DFT results

## ZrRuIn, (010) film, about 12 Å thick ({001} on the underlying tetragonal axes)
PBEsol results
DOS near EF (about ±0.2 eV): 0.822 states/eV per atom

## InBi (P63mc)
HSE06 results
DOS near EF (about ±0.2 eV): 0.026 states/eV per atom

## Ag5Se4 (I4/m)
HSE06 results
DOS near EF (about ±0.2 eV): 0.383 states/eV per atom

## TiW3(110) surface (Fm-3m), thickness t = 4.4 Å
mBEEF results
DOS near EF (about ±0.2 eV): 1.095 states/eV per atom

## CoCuRu2(11-20) surface (P-6m2), thickness t = 7.8 Å
HSE06 results
DOS near EF (about ±0.2 eV): 0.468 states/eV per atom
DOS spin polarization near EF: -21.61 %
maximum local spin moment: 2.260 μ_B

## In4Ti5 (I4/mmm)
HSE06 results
DOS near EF (about ±0.2 eV): 0.372 states/eV per atom

## IrPd2Sn4, (10-11) surface slab, slab thickness of about 11 Å, indexed in the ordered cell, Sn atoms nearest the surface replaced with Ga
HSE06 results
DOS near EF (about ±0.2 eV): 0.291 states/eV per atom

## Ca4Pt3(10-11) surface (R-3m), thickness t = 12.4 Å
r2SCAN+SOC results
DOS near EF (about ±0.2 eV): 0.416 states/eV per atom

## Mg4PtPdGe2, (11-20) film, about 9 Å thick, with Cd for the outermost Mg
PBEsol results
DOS near EF (about ±0.2 eV): 0.283 states/eV per atom

## AuIn8 (I4/mmm)
WC results
DOS near EF (about ±0.2 eV): 0.424 states/eV per atom

## Ru4TaTi3(110) surface (P4/mmm), thickness t = 8.7 Å
PBEsol results
DOS near EF (about ±0.2 eV): 0.716 states/eV per atom

## Fe2PdPt (P4/mmm)
GAM results
DOS near EF (about ±0.2 eV): 0.670 states/eV per atom
DOS spin polarization near EF: -59.19 %
maximum local spin moment: 3.129 μ_B

## NbSeTe (R3m), nanosheet, number of layers: 1
LDA results
DOS near EF (about ±0.2 eV): 1.019 states/eV per atom

## AsIn2Sb(100) surface (C2/m), thickness t = 13.5 Å
LDA results
DOS near EF (about ±0.2 eV): 0.587 states/eV per atom

## Mg2PdAl (P63/mmc), (0001) surface, 4.3 Å film
r2SCAN results
DOS near EF (about ±0.2 eV): 0.263 states/eV per atom

## TaW6(001) surface (I4/mmm), thickness t = 11.1 Å
PBEsol results
DOS near EF (about ±0.2 eV): 1.005 states/eV per atom

## Sr2Bi3 (Pnna), (001) surface, 6.6 Å film
r2SCAN+rVV10 results
DOS near EF (about ±0.2 eV): 0.586 states/eV per atom

## IrPt (I41/amd)
r2SCAN results
DOS near EF (about ±0.2 eV): 1.093 states/eV per atom
Fermi velocity averaged over the Fermi surface: 4.613 10⁵ m/s

## Co2YZr (P4/mmm)
HSE12s results
DOS near EF (about ±0.2 eV): 0.459 states/eV per atom
DOS spin polarization near EF: 15.10 %
maximum local spin moment: 1.725 μ_B

## FeCo3Ni8 (P-31m), (10-10) surface, 3.7 Å film
GAM results
DOS near EF (about ±0.2 eV): 1.619 states/eV per atom
DOS spin polarization near EF: -80.93 %
maximum local spin moment: 2.995 μ_B

## Ca3La4(101) surface (I4/mmm), thickness t = 11.1 Å
PBEsol results
DOS near EF (about ±0.2 eV): 1.505 states/eV per atom

## F6NaNiRb2 (Fm-3m)
r2SCAN+rVV10 results
remark: doubtful: the run may have ended in a false, metastable or unconverged electronic or spin state
DOS near EF (about ±0.2 eV): 0.896 states/eV per atom
DOS spin polarization near EF: -76.70 %
maximum local spin moment: 2.183 μ_B

## Mg3ZnIn2 (P4/mmm), (110) surface, 6.7 Å film
PBEsol results
DOS near EF (about ±0.2 eV): 0.414 states/eV per atom

## Cu3Sn (P63/mmc), (10-10) surface, 14.3 Å film
r2SCAN results
DOS near EF (about ±0.2 eV): 0.348 states/eV per atom